DFT results

Task: estimate the HISS result for a substitutional Br impurity at the O site in monoclinic hafnium dioxide [P21/c, monoclinic] (on the O site with 3 Hf neighbours at a mean 2.08 Å, net spin 0 μB at charge +1 and 1 μB at charge 0) (remark: the host also self-traps holes; such values missed their lab check).
Answer: vertical PL energy, valence band hole captured by the defect at q = 0 4.91 eV

Q: What does HISS give for an Ir interstitial defect in β-trisilicon tetranitride (net spin 1 μB at charge 0 and 0 μB at charge -1) (remark: such values missed their lab check)?
A: The vertical optical emission energy, conduction band to defect, charge 0 before capture is 1.10 eV, the vertical photoionisation energy for electron release from charge state -1 is 4.15 eV, the vertical PL energy, valence band hole captured by the defect at q = -1 is 2.47 eV and the vertical photoionisation energy for hole release from charge state 0 is 5.53 eV.